[PBE0-D3(BJ)] gaseous Co(Me-amd)3, Me-amd: N,N'-dimethylacetamidinato: shortest Co-N distance (centre to ligand) = 1.928 Å, longest Co-N distance (centre to ligand) = 1.933 Å, intrinsic atomic orbital charge on the central Co = 1.17 e, Bader charge on the central Co = 1.33 e